With r2SCAN, we obtain for ZrPd₄Pt₄ (space group Cm, No. 8) an average distance d_avg from Pt to the 12 nearest atoms of 2.802 Å and an average distance d_avg from Pd to the 12 nearest atoms of 2.802 Å.